Calculated properties

| compound | space group | functional | ΔE_f [eV/atom] |
|---|---|---|---|
| YTiTaO6 | P312 | r2SCAN | -3.45 |
| Sr2NiTaO6 | I4/m | r2SCAN+U | -2.79 |